DFT results

compound & case & theory & remark & result \\
\hline
a-InGaZnO (In:Ga:Zn = 10:1:1) & In atom (bonded to 6 O; 3.76 Å from the defect) at an O vacancy (charge +2; the missing O was bonded to 3 In and 1 Zn; nearest metals In at 2.5 Å, In at 2.5 Å, In at 2.6 Å, Zn at 2.7 Å and In at 3.3 Å) & r2SCAN & not checked against measurements; a learned potential made the glass; without the cell's charged background, about 0.2 eV higher per unit of positive charge; with the core hole its sign may differ & In 1s binding energy shift in the initial-state approximation, relative to the In mean in the pristine film -0.06 eV; initial-state chemical shift of the In 1s XPS binding energy from the same atom's defect-free value -0.25 eV \\
a-InGaZnO$_{4}$ & Ga atom (bonded to 5 O; to 6 O without the defect; 2.08 Å from the defect) at an O vacancy (charge +2; the missing O was bonded to 1 In, 1 Ga and 1 Zn; nearest metals Ga at 2.1 Å, Zn at 2.1 Å, In at 2.5 Å, Ga at 3.0 Å and Zn at 3.4 Å) & LAK on r2SCAN geometries & such values missed their lab check; a learned potential made the glass & gallium-71 quadrupolar coupling C_Q 12.3 MHz \\
F-43m GaAs containing 6.9×10²⁰ cm⁻³ of Se_As defects (3.12% of As sites) & periodic dopants in the neutral charge state, lattice vectors of the r2SCAN-relaxed undoped host, spin-orbit effects omitted & TASK on r2SCAN geometries & the same calculation in HSE06 missed its lab check; the sampled k-points may miss some valleys & shift of the absorption edge to higher energy in the dopant-free host with the same number of extra electrons in jellium 0.710 eV; optical effective mass m*$_{opt}$ of the dopant-free host with as many extra electrons and a uniform neutralizing background 0.208 m_e; bare plasma energy of the jellium-doped host at the same electron density 2.13 eV \\
monoclinic (P21/c) HfO2 with Sr on 3.12% of the cation sites and compensating vacancies on 1.56% of the O sites & stress-free, one quasi-random Hf31SrO63 cell & HSE06 on r2SCAN+rVV10 geometries & not checked against measurements & relative energy (polar Pca2_1 phase = 0) -57.0 meV per formula unit \\
Ti adatom on free-standing monolayer GaSe & - & r2SCAN+rVV10 & - & stable charge state at midgap Fermi level 0.00 e \\
thermal ALD of TiAl on Al-terminated γ-TiAl(110) from Ti(N(CH3)2)4, then Al(CH3)2Cl, then H2 & doses: 10 Pa for 2 s then 100 Pa for 10 s then 100 Pa for 10 s, with 5 s purges & a mean-field microkinetic model on rev-vdW-DF2 (worse than guessing on published processes) & this model missed its lab check; the model has no sink for the precursor's carbon, so any that stays limits growth; saturation is unsure, as dense layers rebuild the surface; no growth of TiAl, with solid C favoured; that may be false, as this functional puts deposition too far uphill; the co-reactant alone keeps depositing its own metal; not yet steady & net growth per cycle (GPC) of Al at 300 °C 0.64 atoms/nm²; net growth per cycle (GPC) of Ti at 300 °C 0.00 atoms/nm² \\
H$_{3}$PO$_{4}$-aided reaction of Si(NH$_{2}$)$_{3}$-NHSiH$_{3}$ (SiN cluster model) with liquid water to break the Si-N bond & 3 extra explicit H2O, [etchant] = 1 M, associative pathway & ωB97M-V/SMD//B3LYP-D4 & this method missed its lab check; the change with temperature is unreliable; probably overstates the barrier, as another protonated group would leave first; ωB97M-V's Si-N barriers are far below those from measured etch rates & effective activation Gibbs energy at 80 °C (maximum rise above the lowest preceding minimum, reactants and off-path minima included) 79.2 kJ/mol; log10(k$_{Eyring}$/s⁻¹) per bond at 80 °C with 1 mol/L etchant 1.1; effective activation Gibbs energy at 160 °C (maximum rise above the lowest preceding minimum, reactants and off-path minima included) 78.4 kJ/mol; log10(k$_{Eyring}$/s⁻¹) per bond at 160 °C with 1 mol/L etchant 3.5 \\
gaseous GaCl2(NH2) & - & PBE0-D3(BJ) & - & μ 2.56 D; HOMO energy, E$_{HOMO}$ -8.18 eV; calculated HOMO-LUMO energy gap 6.85 eV; zero-point vibrational energy 73.5 kJ/mol; entropy at 298 K and standard pressure 339 J/(mol K); harmonic wavenumber of the strongest infrared band 209 1/cm \\